First-principles data

Calculations on Ni₃CuAuAg₃Sn₄ (space group P2/m) with PW91 (remark: doubtful: it includes the strain energy of another functional's geometry) yield a mixing energy relative to Ni₃Au₂Ag₃Sn₄ and Ni₃Cu₂Ag₃Sn₄ in the P2/m structure of 12.03 meV/atom.